- Heusler MgNi2In (Fm-3m, #225), (110) surface, film thickness 8.6 Å: r2SCAN surface energy 1.22 J/m²
- hexagonal CsVCl3 (P63/mmc), (11-20) surface, 7.2 Å film: PET-OMat-S+D3(BJ) (machine-learned potential) (remark: not the ground state) surface energy 0.26 J/m²
- triclinic cupric tungstate (P-1, #2), (110) surface, film thickness 3.4 Å: r2SCAN (remark: not the ground state) surface energy 0.47 J/m²
- MgYNi2Si2 (P-3m1, #164), (10-10) surface, film thickness 7.0 Å: r2SCAN surface energy 2.06 J/m²